DFT results

compound; space group; case; theory; remark; result
CsK2PdF5; #127; -; r2SCAN; -; ε_s 6.4
trirutile LiFe2F6; #102; -; r2SCAN+U; -; "Li-projected mean phonon frequency 325 1/cm; Fe-projected mean phonon frequency 244 1/cm; F-projected mean phonon frequency 292 1/cm"
SrSnTeO6; #149; -; r2SCAN; -; "u_rms of O along c at 298 K 0.095 Å; O RMS displacement ⊥ c at 298 K 0.087 Å"
Sr2GdCu2GaO7; #46; -; r2SCAN and HSE06; -; "second-order elastic constant C44 68.4 GPa; second-order elastic constant C55 51.0 GPa; second-order elastic constant C66 54.8 GPa"
Sr2C3; #43; -; r2SCAN; -; ε_s 13.0
CaNiGa2; Cmcm; -; r2SCAN; -; "rms displacement of Ga along the a axis at 298 K 0.084 Å; root-mean-square displacement of gallium atoms along b at 298 K 0.116 Å; u_rms of Ga along c at 298 K 0.081 Å"
1T-ZrTe2; #164; -; r2SCAN+rVV10; may be too low, without LO-TO splitting; upper limit of the phonon spectrum 225 1/cm
PbB5O7F3; #36; -; r2SCAN; signs depend on the cell's orientation; "piezoelectric constant d15 -1.0 pC/N; piezoelectric constant d24 -0.9 pC/N; piezoelectric constant d31 -1.8 pC/N; piezoelectric constant d32 1.0 pC/N; piezoelectric constant d33 9.2 pC/N"
orthorhombic CaHfO3; Pnma; -; r2SCAN; -; "rms displacement of O along the a axis at 298 K 0.081 Å; root-mean-square displacement of oxygen atoms along b at 298 K 0.085 Å; u_rms of O along c at 298 K 0.080 Å"
ThCu2P2; #164; -; r2SCAN; -; "E above hull 27 meV atom⁻¹; cohesive energy per atom 4.98 eV atom⁻¹; crystal density 7.74 g cm⁻³; formation energy with SOC -0.874 eV atom⁻¹"
YAgS2; P3m1; -; r2SCAN; signs depend on the cell's orientation; "22 component of the linear electro-optic tensor r 3.93 pm/V; 51 component of the linear electro-optic tensor r -2.57 pm/V; 13 component of the linear electro-optic tensor r -0.92 pm/V; 33 component of the linear electro-optic tensor r 0.45 pm/V"
AgPd2AuF8; #2; -; HSE06; -; "optical permittivity ε_opt 4.59; refractive index (RI) 2.14; birefringence 0.707; reflectivity below the band gap 0.132; electronic polarisability 21.5 Å³ per formula unit"
LaOsSi3; I4mm; -; r2SCAN; -; "critical temperature T_c (Coulomb pseudopotential μ* = 0.10) 3.2 K; critical temperature T_c (Coulomb pseudopotential μ* = 0.16) 1.1 K"
Fe5SiB2; I4/mcm; -; r2SCAN; -; "thermal expansion coefficient along the a axis at room temperature 8.9 ×10⁻⁶ K⁻¹; b-axis CTE at room temperature 8.9 ×10⁻⁶ K⁻¹; c-axis CTE at room temperature 6.1 ×10⁻⁶ K⁻¹"
SrHBr; P4/nmm; holes; r2SCAN + spin-orbit coupling; -; "peak τ-scaled power factor σS²/τ at room temperature 14 ×10¹⁰ W/(m K² s); peak τ-scaled power factor σS²/τ at 600 K 34 ×10¹⁰ W/(m K² s); peak τ-scaled power factor σS²/τ at 900 K 46 ×10¹⁰ W/(m K² s)"
MgMn2O4; #141; -; r2SCAN+U; -; "u_rms of Mg along c at 298 K 0.075 Å; Mg RMS displacement ⊥ c at 298 K 0.073 Å; u_rms of Mn along c at 298 K 0.077 Å; Mn RMS displacement ⊥ c at 298 K 0.061 Å; u_rms of O along c at 298 K 0.084 Å; O RMS displacement ⊥ c at 298 K 0.070 Å"